Computed values

When the yttrium scandium indium nitride Y2Sc4InN7 [I4mm] is calculated with GGA-PBEsol, the calculated energy gap between occupied and unoccupied states is 0.065 eV. Experiment gives Al2O3 (phase not stated) a mean surface energy of 0.905 J/m² (face). When the (001) surface of θ-Al2O3 [C2/m] (16.5 Å film) is calculated with DFT-LDA (remark: doubtful: it includes the strain energy of another functional's geometry), the E_surf is 1.84 J/m². When Ta2W2GeSi7 [Cm] is calculated with r²SCAN, the DOS near E_F (about ±0.4 eV) is 0.219 states/eV per atom. When the (11-20) surface of AgAlO2 [P63/mmc] (5.8 Å film) is calculated with GGA-PBEsol, the ionization energy is 5.36 eV. When Hf2CN [P4/mmm] is calculated with GGA-PBEsol, the DOS near E_F (about ±0.4 eV) is 0.224 states/eV per atom. We ran GGA-PBEsol on the (0 1 0) ordered Zr0.5Ti0.5Si2 surface [Amm2] (5.4 Å slab) and found that its WF is 4.44 eV. When a neutral Mg-site vacancy (5-fold site) in ordered Mg0.625Hg0.375 [P63/mcm] (Mg-rich limit, 32-atom supercell) is calculated with SCAN (remark: doubtful: it includes the strain energy of another functional's geometry), the E_f is 1.51 eV. We ran PBE+D3(BJ) on ordered W0.75Mo0.25Te0.75Se1.25 [Pm] and found that its density ρ is 8.967 g/cm^3, its average nearest-neighbor distance is 2.598 Å, its a-axis lattice constant is 6.084 Å, its b-axis length is 3.340 Å, its unit-cell parameter c is 13.01 Å and its average distance between Te and its 3 nearest neighbours is 2.779 Å. When TiSiCO6 [P2] is calculated with LAK (remark: doubtful), the harmonic average of the effective mass of holes over crystal directions is 2.027 m_0. We ran GGA-PBEsol on the (11-20) ordered K2Se0.5Te0.5 surface [R-3m] (5.6 Å slab) and found that its ionization energy is 3.61 eV. We ran GGA-PBE on InScSiGeO7 [P1] and found that its CBM effective mass is 0.43 m_0. We ran HSE06@PBE on the (100) surface of Mg2Cd2HgTeSe4 [C2] (14.5 Å film) (remark: doubtful: the cells may differ in a second way, such as a distortion that only some of them made, so their differences needn't come from the stated change) and found that its electron affinity is 4.41 eV.